Calculated properties

At the HISS level, H interstitial near the o-Hf₀.₅Zr₀.₅O₂(100)/a-SiO₂ interface (4.1 Å into the orthorhombic Hf0.5Zr0.5O2 from interface 2, bonded to 1 O at charge +1, bonded to 1 Hf + 2 Zr at charge -1) (remark: one site in one model; a metastable level in HSE06; the H stays a proton, with its electrons on the stack's own atoms; the same calculation in HSE06 missed its lab check) shows a (0/-1) charge transition level above the VBM of orthorhombic Hf₀.₅Zr₀.₅O₂ of 3.12 eV.